optB88-vdW//rev-vdW-DF2 predicts that SiH3N(C(CH3)(NCH(CH3)2))(CH(CH3)2) adsorbed on Si-terminated CoSi2(111) (remark: the same calculation in rev-vdW-DF2 missed its lab check) has a binding energy to the surface (negative if bound) of -1.10 eV and a formation energy with CH4(g), NH3(g), SiH4(g) and H2(g) as reference species of 5.26 eV.
ωB97M-V//r2SCAN+rVV10 predicts that adsorbed GeH4 on clean AlN(10-10) (molecular adsorption, coverage 1.08 nm⁻²) (remark: not checked against measurements; at best metastable, as a reacted form is lower in r2SCAN+rVV10) has a ΔE_ads (negative means binding) of -0.58 eV.
rev-vdW-DF2//r2SCAN+rVV10 predicts that O3 adsorbed on fluorinated monoclinic ZrO2(-111), with 18.0 F per nm² (coverage 0.75 per nm², intact) (remark: not checked against measurements; the surface is metastable, as it has a lower form) has a ΔE_ads (negative means binding) of -0.33 eV.
HSE06-D3//r2SCAN+rVV10 gives W(NtBu)2(NMe2)2 adsorbed on fluorinated monoclinic HfO2(-111), with 18.3 F per nm² (coverage 0.57 per nm², intact) (remark: not checked against measurements; the surface is metastable, as it has a lower form; a bond of the surface opens) a ΔE_ads (negative means binding) of -1.60 eV.
r2SCAN+rVV10//rev-vdW-DF2 predicts that O-precovered Ir(111) (5.8 O per nm²) with adsorbed CO2 (simulation cell of 1.03 nm² in the surface plane) (remark: the same calculation in rev-vdW-DF2 missed its lab check on clean surfaces) has a binding energy to the surface (negative if bound) of -0.37 eV and an adsorption energy penalty vs. the clean surface (positive = weaker binding) of -0.11 eV.
rev-vdW-DF2//r2SCAN+rVV10 predicts that MoOCl4 on an amorphous SiO2 surface with an Si-CH3 density of 4.1 nm⁻² (molecular adsorption, coverage 0.69 nm⁻²) (remark: not checked against measurements; one small patch, and a learned potential made the glass) has a ΔE_ads (negative means binding) of -0.50 eV.
RPBE-D3//r2SCAN+rVV10 predicts that CO2 on an a-InGaZnO4 surface with an OH density of 6.9 nm⁻² (molecular adsorption, coverage 0.86 nm⁻²) (remark: not checked against measurements; one small patch, and a learned potential made the glass; the surface is metastable, as it has a lower form; at best metastable, as a reacted form is lower in r2SCAN+rVV10; a bond of the surface opens) has a ΔE_ads (negative means binding) of -0.41 eV.
optB88-vdW//rev-vdW-DF2 predicts that Ru(tmm)(CO)3 adsorbed on Al-terminated RuAl(100) precovered with 14.9 Al per nm² (1.61 nm² cell, tmm: trimethylenemethane) (remark: the same calculation in rev-vdW-DF2 missed its lab check on clean surfaces; the surface itself rearranges; an adsorbed state may be short-lived; the layer is metastable) has a binding energy to the surface (negative if bound) of -1.95 eV.
optB88-vdW//rev-vdW-DF2 gives cyclo[CH(SiCl3)CHCHCHCH]/CsCl-type RuSi(110) (Ru/Si termination) (remark: the same calculation in rev-vdW-DF2 missed its lab check) a binding energy to the surface (negative if bound) of -1.36 eV and a formation energy with HCl(g), SiH4(g), CH4(g) and H2(g) as reference species of 1.96 eV.
HSE06-D3//r2SCAN+rVV10 predicts that ethyl mercaptan adsorbed on a bare GaAs(110) surface (molecular adsorption, coverage 0.74 nm⁻²) (remark: the same calculation in r2SCAN+rVV10 missed its lab check) has a ΔE_ads (negative means binding) of -1.17 eV.
RPBE//rev-vdW-DF2 predicts that Ru(acac)3 on Ru(10-11) (acac: acetylacetonate) (remark: the same calculation in rev-vdW-DF2 missed its lab check; close to its periodic image, so may depend on the cell's size) has a binding energy to the surface (negative if bound) of -0.76 eV and a formation energy relative to Ru(s), CH4(g), H2O(g) and H2(g) of 19.21 eV.
r2SCAN+rVV10//rev-vdW-DF2 gives BH3 adsorbed on the Rh(211) surface (remark: the same calculation in rev-vdW-DF2 missed its lab check; the slab's lower magnetic state isn't used) a binding energy to the surface (negative if bound) of -3.06 eV.
RPBE-D3//r2SCAN+rVV10 gives Zr(NMe2)4 adsorbed on bare Si0.5Ge0.5(100), with buckled dimers (p(2×2)) (molecular adsorption, coverage 0.82 nm⁻²) (remark: the same calculation in r2SCAN+rVV10 missed its lab check; one random arrangement of the alloy) a ΔE_ads (negative means binding) of -3.23 eV.
RPA+rSE@PBEsol//r2SCAN+rVV10 gives SiCl4 adsorbed on bare MgO(100) (coverage 0.71 per nm², intact) (remark: not checked against measurements; a bond of the surface opens) a ΔE_ads (negative means binding) of -1.40 eV.
r2SCAN+rVV10 in VASP gives adsorbed AlCl3 on fluorinated bixbyite-phase In2O3(111) with a bridging F density of 3.4 nm⁻² (molecular adsorption, coverage 0.56 nm⁻²) (remark: not checked against measurements; counts from the monomer, though the vapour can be largely dimers; a bond of the surface opens) a ΔE_ads (negative means binding) of -2.86 eV.
r2SCAN+rVV10 predicts that NH3 adsorption on NH2- and H-covered Si(100)-2×1, one NH2 and one H per dimer, all NH2 on the same side of the row (molecular adsorption, coverage 0.85 nm⁻²) (remark: not checked against measurements) has a ΔE_ads (negative means binding) of -0.41 eV.
r2SCAN+rVV10 gives Hf(NMe2)4/Pd(111) (molecular adsorption, coverage 0.95 nm⁻²) (remark: this method missed its lab check) a ΔE_ads (negative means binding) of -3.71 eV.
rev-vdW-DF2 predicts that Si(nPr)(OMe)3 adsorbed on bare TiN(100) (molecular adsorption, coverage 0.56 nm⁻²) (remark: the same calculation in r2SCAN+rVV10 missed its lab check) has a ΔE_ads (negative means binding) of -1.92 eV.
optB88-vdW//rev-vdW-DF2 gives WF5 adsorbed on W(110) (remark: the same calculation in rev-vdW-DF2 missed its lab check) a binding energy to the surface (negative if bound) of -3.90 eV and a formation energy with W(s), HF(g) and H2(g) as reference states of -5.14 eV.
ωB97M-V//r2SCAN+rVV10 predicts that TiCl4 adsorbed on fluorinated rutile GeO2(110) with 5.6 terminal and 5.6 bridging F per nm² (molecular adsorption, coverage 0.93 nm⁻²) (remark: not checked against measurements; depends on the slab's thickness) has a ΔE_ads (negative means binding) of -0.42 eV.
rev-vdW-DF2 predicts that AlF3 adspecies on the Al termination of Al3Ta(110) (remark: this method missed its lab check) has a binding energy to the surface (negative if bound) of -2.39 eV and a formation energy with Al(s), HF(g) and H2(g) as reference states of -6.11 eV.
rev-vdW-DF2//r2SCAN+rVV10 predicts that trisilylamine adsorbed on bare InP(110) (molecular adsorption, coverage 0.68 nm⁻²) (remark: the same calculation in r2SCAN+rVV10 missed its lab check) has a ΔE_ads (negative means binding) of -0.70 eV.
r2SCAN+rVV10 gives ZrCp(NMe2)3 adsorbed on θ-TaN(0001), with a full layer of NH in the places of the next N (molecular adsorption, coverage 1.12 nm⁻²) (remark: not checked against measurements; an idealized termination) a ΔE_ads (negative means binding) of -1.00 eV.
RPBE//rev-vdW-DF2 predicts that tmeda adsorbed on Ni(111) (tmeda: tetramethylethylenediamine) (remark: the same calculation in rev-vdW-DF2 missed its lab check) has a binding energy to the surface (negative if bound) of 0.47 eV and an energy of formation from CH4(g), NH3(g) and H2(g) of 7.63 eV.